formula, symmetry, method, remark, energy of mixing from Ni2PAsS2 and Ni2PSbS2 in the P21 structure [meV/atom]
Ni4P2SbAsS4, "P1, No. 1", PBEsol, doubtful: it includes the strain energy of another functional's geometry, 6.242